* K2NaZnF6 (I4/m), substitutional Cd on the Zn site, 1 in 4: DFT-PBEsol substitution energy 1.0 eV
* SrTi4O8 (R-3m), La substituting for Sr, 1 in 4: r2SCAN+SOC substitution energy -0.4 eV
* D03 Mn3Si, substitutional Sb on the Mn site (next to 8 Mn), 1 in 24: DFT (r2SCAN) (remark: doubtful: the cells may be in different spin or electronic states, so their differences needn't come from the stated change) substitution energy 0.0 eV
* inverse spinel MgIn2O4 (Imma), substitutional Ge on the In site (6-fold site), 1 in 8: DFT (r2SCAN) substitution energy 0.9 eV
* Ni3Au3Te8 (R-3m), Ga substituting for Au (4-fold site), 1 in 6: DFT-PBEsol substitution energy -0.1 eV
* Ag2SnSe3 (Fdd2), substitutional Na on the Ag site (site 1 of 3), 1 in 8: hybrid DFT (HSE06) (remark: doubtful: it includes the strain energy of another functional's geometry) substitution energy -1.7 eV
* rock-salt ScN (Fm-3m), Mo substituting for Sc, 1 in 16: hybrid DFT (HSE06) substitution energy 4.0 eV
* TiV2Pt9 (P4/mmm), substitutional Ta on the vanadium site, 1 in 8: MACE-MPA-0 (machine-learned potential) substitution energy -0.8 eV